Compound, Space group, Theory, Density of states at the Fermi energy [per eV per atom]
monoclinic In2Au6Ca, "C2/m, monoclinic", r²SCAN, 0.24